At the DFT-r2SCAN level, a Ga atom (bonded to 4 O; 2.86 Å from the defect) at interstitial H (charge +1; as a hydroxyl; nearest metals Ga at 2.5 Å, Ga at 2.6 Å, In at 2.6 Å, Ga at 2.9 Å and Zn at 3.1 Å) in non-crystalline InGaZnO4 (remark: not checked against measurements; a learned potential made the glass; without the cell's charged background, about 0.2 eV higher per unit of positive charge; with the core hole its sign may differ) shows an initial-state Ga 1s binding-energy shift (relative to its element's mean in the defect-free film) of -0.26 eV and an initial-state Ga 1s binding-energy shift (relative to the same atom without the defect) of 0.09 eV.
According to DFT-r2SCAN, a Ga atom (bonded to 5 O; to 4 O without the defect; 2.40 Å from the defect) at interstitial H (charge -1; as a hydroxyl; nearest metals Ga at 2.4 Å, Zn at 2.4 Å, Zn at 2.6 Å, Zn at 2.7 Å and Zn at 2.9 Å) in In-Ga-Zn oxide (amorphous, 2:1:2 metal atomic ratio) (remark: not checked against measurements; a learned potential made the glass; metals trap two of the electrons, and in HSE06 such forms are almost never as stable as charge +1; includes a lasting rearrangement of the glass; without the cell's charged background, about 0.2 eV higher per unit of positive charge; with the core hole its sign may differ) has an initial-state Ga 1s binding-energy shift (relative to its element's mean in the defect-free film) of -0.20 eV and an initial-state Ga 1s binding-energy shift (relative to the same atom without the defect) of -0.12 eV.
According to DFT-r2SCAN, a Ga atom (bonded to 4 O; to 5 O without the defect; 2.80 Å from the defect) at interstitial H (charge +1; as a hydroxyl; nearest metals Ga at 2.4 Å, In at 2.5 Å, Ga at 2.6 Å, In at 2.7 Å and Ga at 2.8 Å) in amorphous indium-gallium oxide (1:2 In:Ga) (remark: not checked against measurements; a learned potential made the glass; without the cell's charged background, about 0.2 eV higher per unit of positive charge; with the core hole its sign may differ) has an initial-state Ga 1s binding-energy shift (relative to its element's mean in the defect-free film) of 0.19 eV and an initial-state Ga 1s binding-energy shift (relative to the same atom without the defect) of 0.18 eV.
According to DFT-r2SCAN, a Ga atom (bonded to 4 O; 3.28 Å from the defect) at interstitial H (charge -1; as a hydroxyl; nearest metals Ga at 2.4 Å, In at 2.6 Å, Zn at 2.9 Å, Ga at 3.1 Å and Ga at 3.3 Å) in In-Ga-Zn oxide (amorphous, 1:1:2 metal atomic ratio) (remark: not checked against measurements; a learned potential made the glass; metals trap two of the electrons, and in HSE06 such forms are almost never as stable as charge +1; includes a lasting rearrangement of the glass; without the cell's charged background, about 0.2 eV higher per unit of positive charge; with the core hole its sign may differ) has an initial-state Ga 1s binding-energy shift (relative to its element's mean in the defect-free film) of 0.07 eV and an initial-state Ga 1s binding-energy shift (relative to the same atom without the defect) of -0.27 eV.
According to DFT-r2SCAN, a Ga atom (bonded to 5 O; 3.71 Å from the defect) at an O vacancy (charge 0; the missing O was bonded to 2 In, 1 Ga and 1 Zn; nearest metals In at 1.8 Å, In at 1.9 Å, Ga at 2.2 Å, Zn at 2.5 Å and Ga at 3.6 Å) in In-Ga-Zn oxide (amorphous, 1:3:2 metal atomic ratio) (remark: not checked against measurements; a learned potential made the glass; with the core hole its sign may differ) has an initial-state Ga 1s binding-energy shift (relative to its element's mean in the defect-free film) of 0.44 eV and an initial-state Ga 1s binding-energy shift (relative to the same atom without the defect) of 0.10 eV.
According to DFT-r2SCAN, a Ga atom (bonded to 5 O; 3.19 Å from the defect) at interstitial H (charge -1; as H on metal; nearest metals Ga at 1.6 Å, Ga at 2.8 Å, Ga at 2.9 Å, Ga at 3.0 Å and Ga at 3.2 Å) in non-crystalline Ga2O3 (remark: not checked against measurements; a learned potential made the glass; usually not the lowest form at this charge; without the cell's charged background, about 0.2 eV higher per unit of positive charge; with the core hole its sign may differ) has an initial-state Ga 1s binding-energy shift (relative to its element's mean in the defect-free film) of -0.08 eV and an initial-state Ga 1s binding-energy shift (relative to the same atom without the defect) of -0.15 eV.
At the DFT-r2SCAN level, a Ga atom (bonded to 4 O; 3.63 Å from the defect) at interstitial H (charge -1; as H on metal; nearest metals Zn at 1.6 Å, Zn at 1.9 Å, Zn at 2.8 Å, Zn at 3.0 Å and In at 3.1 Å) in In-Ga-Zn oxide (amorphous, 2:1:3 metal atomic ratio) (remark: not checked against measurements; a learned potential made the glass; the structure isn't a minimum in HSE06; usually not the lowest form at this charge; without the cell's charged background, about 0.2 eV higher per unit of positive charge; with the core hole its sign may differ) shows an initial-state Ga 1s binding-energy shift (relative to its element's mean in the defect-free film) of 0.21 eV and an initial-state Ga 1s binding-energy shift (relative to the same atom without the defect) of 0.09 eV.
At the DFT-r2SCAN level, a Ga atom (bonded to 4 O and 1 H; to 5 O without the defect; 1.75 Å from the defect) at an O vacancy holding one H (charge +1; as H on metal; the missing O was bonded to 3 Ga; nearest metals Ga at 1.8 Å, Ga at 1.8 Å, Ga at 2.2 Å, Ga at 3.5 Å and Ga at 3.9 Å) in amorphous indium-gallium oxide (1:5 In:Ga) (remark: not checked against measurements; a learned potential made the glass; without the cell's charged background, about 0.2 eV higher per unit of positive charge; with the core hole its sign may differ) shows an initial-state Ga 1s binding-energy shift (relative to its element's mean in the defect-free film) of 0.43 eV and an initial-state Ga 1s binding-energy shift (relative to the same atom without the defect) of 0.80 eV.
At the DFT-r2SCAN level, a Ga atom (bonded to 4 O; to 5 O without the defect; 3.23 Å from the defect) at an O vacancy (charge 0; the missing O was bonded to 4 In; nearest metals In at 1.9 Å, In at 2.1 Å, In at 2.3 Å, In at 3.0 Å and Ga at 3.2 Å) in amorphous In-Ga oxide (In:Ga = 3:1) (remark: not checked against measurements; a learned potential made the glass; it may ionize in a larger cell; with the core hole its sign may differ) shows an initial-state Ga 1s binding-energy shift (relative to its element's mean in the defect-free film) of 0.11 eV and an initial-state Ga 1s binding-energy shift (relative to the same atom without the defect) of -0.11 eV.
According to DFT-r2SCAN, a Ga atom (bonded to 4 O; 2.82 Å from the defect) at interstitial H (charge +1; as a hydroxyl; nearest metals In at 2.4 Å, Ga at 2.5 Å, Ga at 2.6 Å, Ga at 2.8 Å and Ga at 3.0 Å) in In-Ga-Zn oxide (amorphous, 1:4:1 metal atomic ratio) (remark: not checked against measurements; a learned potential made the glass; without the cell's charged background, about 0.2 eV higher per unit of positive charge; with the core hole its sign may differ) has an initial-state Ga 1s binding-energy shift (relative to its element's mean in the defect-free film) of -0.29 eV and an initial-state Ga 1s binding-energy shift (relative to the same atom without the defect) of 0.10 eV.
According to DFT-r2SCAN, a Ga atom (neighbours O at 1.80, 1.83 and 1.86 Å; H at 1.70 Å; nearest metal Ga at 3.18 Å; 1.7 Å from the defect) at an O vacancy holding two H (charge +2; as one H on metal and a hydroxyl; the missing O was bonded to 1 In and 2 Ga; nearest metals Ga at 1.8 Å, Ga at 1.9 Å, In at 2.4 Å, Ga at 3.4 Å and In at 3.8 Å) in amorphous indium-gallium oxide (1:1 In:Ga) (remark: not checked against measurements; a learned potential made the glass; without the cell's charged background, about 0.2 eV higher per unit of positive charge; with the core hole its sign may differ) has an initial-state Ga 1s binding-energy shift (relative to its element's mean in the defect-free film) of 0.95 eV and an initial-state Ga 1s binding-energy shift (relative to the same atom without the defect) of 0.93 eV.
According to DFT-r2SCAN, a Ga atom (bonded to 4 O; 3.35 Å from the defect) at an O vacancy holding one H (charge -1; as H on metal; the missing O was bonded to 1 In, 1 Ga and 2 Zn; nearest metals Zn at 1.9 Å, Ga at 1.9 Å, Zn at 2.4 Å, In at 3.2 Å and Ga at 3.4 Å) in In-Ga-Zn oxide (amorphous, 3:1:2 metal atomic ratio) (remark: not checked against measurements; a learned potential made the glass; it may ionize in a larger cell; metals trap two of the electrons, and in HSE06 such forms are almost never as stable as charge +1; without the cell's charged background, about 0.2 eV higher per unit of positive charge; with the core hole its sign may differ) has an initial-state Ga 1s binding-energy shift (relative to its element's mean in the defect-free film) of 0.11 eV and an initial-state Ga 1s binding-energy shift (relative to the same atom without the defect) of 0.18 eV.
According to DFT-r2SCAN, a Ga atom (bonded to 4 O; 3.95 Å from the defect) at an O vacancy (charge +2; the missing O was bonded to 2 In and 2 Zn; nearest metals In at 2.2 Å, Zn at 2.2 Å, Zn at 2.2 Å, In at 2.3 Å and Zn at 3.6 Å) in In-Ga-Zn oxide (amorphous, 5:1:6 metal atomic ratio) (remark: not checked against measurements; a learned potential made the glass; includes a lasting rearrangement of the glass; without the cell's charged background, about 0.2 eV higher per unit of positive charge; with the core hole its sign may differ) has an initial-state Ga 1s binding-energy shift (relative to its element's mean in the defect-free film) of -0.05 eV and an initial-state Ga 1s binding-energy shift (relative to the same atom without the defect) of 0.10 eV.
According to DFT-r2SCAN, a Ga atom (neighbours O at 1.82, 1.84, 1.85 and 1.85 Å; nearest metal Ga at 3.07 Å) in amorphous gallium-zinc oxide (5:1 Ga:Zn) (no defects, quench #1) (remark: not checked against measurements; a learned potential made the glass) has an initial-state Ga 1s binding-energy shift (relative to its element's mean in the defect-free film) of 0.21 eV.
At the DFT-r2SCAN level, a Ga atom (bonded to 4 O; to 5 O without the defect; 3.57 Å from the defect) at interstitial H (charge -1; as H on metal; nearest metals Ga at 1.5 Å, Ga at 1.9 Å, Ga at 3.1 Å, Ga at 3.6 Å and In at 3.8 Å) in In-Ga-Zn oxide (amorphous, 2:3:1 metal atomic ratio) (remark: not checked against measurements; a learned potential made the glass; usually not the lowest form at this charge; includes a lasting rearrangement of the glass; without the cell's charged background, about 0.2 eV higher per unit of positive charge; with the core hole its sign may differ) shows an initial-state Ga 1s binding-energy shift (relative to its element's mean in the defect-free film) of -0.10 eV and an initial-state Ga 1s binding-energy shift (relative to the same atom without the defect) of 0.08 eV.
At the DFT-r2SCAN level, a Ga atom (bonded to 4 O; 3.45 Å from the defect) at interstitial H (charge -1; as a hydroxyl; nearest metals Ga at 2.7 Å, In at 2.7 Å, In at 2.8 Å, In at 2.9 Å and In at 3.1 Å) in amorphous In-Ga-Zn oxide (In:Ga:Zn = 2:2:1) (remark: not checked against measurements; a learned potential made the glass; metals trap two of the electrons, and in HSE06 such forms are almost never as stable as charge +1; without the cell's charged background, about 0.2 eV higher per unit of positive charge; with the core hole its sign may differ) shows an initial-state Ga 1s binding-energy shift (relative to its element's mean in the defect-free film) of -0.18 eV and an initial-state Ga 1s binding-energy shift (relative to the same atom without the defect) of -0.04 eV.
According to DFT-r2SCAN, a Ga atom (bonded to 5 O; 3.65 Å from the defect) at an O vacancy holding one H (charge -1; as H on metal; the missing O was bonded to 1 Ga and 3 Zn; nearest metals Ga at 1.5 Å, Zn at 1.7 Å, Zn at 1.8 Å, Zn at 2.0 Å and Ga at 3.3 Å) in amorphous gallium-zinc oxide (1:1 Ga:Zn) (remark: not checked against measurements; a learned potential made the glass; metals trap two of the electrons, and in HSE06 such forms are almost never as stable as charge +1; without the cell's charged background, about 0.2 eV higher per unit of positive charge; with the core hole its sign may differ) has an initial-state Ga 1s binding-energy shift (relative to its element's mean in the defect-free film) of 0.10 eV and an initial-state Ga 1s binding-energy shift (relative to the same atom without the defect) of 0.00 eV.